Computed values

La2Ag4ZnAl3 [C222], Si at the Al position (4-fold site), 1 in 9
functional: optPBE-vdW
remark: doubtful: it includes the strain energy of another functional's geometry
substitutional energy: 0.1 eV

RuFeAl2 [Fm-3m], Si at the Al position, 1 in 16
functional: GGA-PBEsol
substitutional energy: -0.7 eV